Simulation summary

Q: What does PBEsol+D3(BJ) give for Ag4BrClI2 (I4mm, no. 107) (remark: doubtful: it includes the strain energy of another functional's geometry)?
A: The Ag2ClI–Ag2BrI mixing energy (P4mm endmembers as reference) is 3.257 meV atom⁻¹.